Calculated properties

compound  space group  case  theory  remark  result
TaN  P-6m2  cleavage along a (10-10) plane doped with Mn at Ta sites, WC-type structure, 2.95 Mn per nm² or 1 per 4 primitive surface cells, neutral cell, cleaved between planes 1.70 Å apart, N-terminated on one side and Ta-terminated on the other  r2SCAN+rVV10 on r2SCAN geometries  not checked against measurements; r2SCAN probably overstates the clean faces' magnetism; the clean faces are a reconstruction, which may need heat to form  change in the relaxed work of separation per Mn atom (its segregation energy from the crystal to the new surface, negative if it embrittles) -0.11 eV; relative change in the relaxed work of separation (from the pure crystal's) -1.0 %; relaxed work of separation (both faces together) 4.89 J/m²
CoSi2  Fm-3m  cleavage along a (111) plane doped with Mn at Co sites, CaF2-type structure, Mn areal density 2.05 nm⁻² or 1 per 4 in-plane primitive cells, neutral supercell, cut between layers spaced 1.53 Å, Si outermost on both faces  r²SCAN  not checked against measurements  change in the relaxed work of separation per Mn atom (its segregation energy from the crystal to the new surface, negative if it embrittles) -0.39 eV; relative change in the relaxed work of separation (from the pure crystal's) -3.8 %; relaxed work of separation (both faces together) 3.23 J/m²
Cu  Fm-3m  cleavage along a (111) plane doped with Mn at Cu sites, manganese sheet concentration 9.04/nm², equivalent to 1 in every 2 primitive planar cells, neutral supercell, split at an interlayer distance of 2.06 Å  PBEsol on rescaled r2SCAN geometries  the same calculation in r2SCAN missed its lab check  change in the relaxed work of separation per Mn atom (its segregation energy from the crystal to the new surface, negative if it embrittles) 0.12 eV; relative change in the relaxed work of separation (from the pure crystal's) 5.2 %